At the PBE0-D3(BJ) level, gaseous Ge(OMe)2 shows a shortest Ge-O bond length (center to ligand) of 1.767 Å, a longest center-to-ligand Ge-O distance of 1.793 Å, an IAO charge on the central Ge of 0.82 e and a Q_Bader of the central Ge of 1.27 e.
According to ωB97X-D3(BJ), gaseous Ge(OH)(dmamp)⁻ (doublet, rearranged, anion of: (1-dimethylamino-2-methyl-2-propoxo)(hydroxo)germanium) (remark: the ion is at best metastable) has a shortest Ge–O interatomic distance of 1.873 Å and an internuclear separation R(Ge–N) of 4.432 Å.
At the ωB97X-D3(BJ) level, gaseous Ge(OH)(OtBu)⁻ (doublet, anion of: (tert-butoxo)(hydroxo)germanium) shows a shortest Ge–O bond length (central atom to ligand) of 1.881 Å, a maximum Ge–O distance (central atom to ligand) of 1.909 Å and an O-Ge-O bond angle of 93 deg.
According to ωB97X-D3(BJ), gaseous Ge(OMe)2⁺ (doublet, rearranged, cation of: dimethoxogermanium) has a shortest Ge–O interatomic distance of 1.745 Å.